We ran r2SCAN+rVV10 on Ba2 Bi4 In2 Sn1 (C2/m, #12) and found that its band centre from the Fermi level (filled shells, Bi 6p) is -2.50 eV. We ran DFT-r2SCAN on Pd6GeSb (P4/mmm) and found that its permittivity at 633 nm (ε1) is -5.7 and its permittivity at 633 nm (ε2) is 42.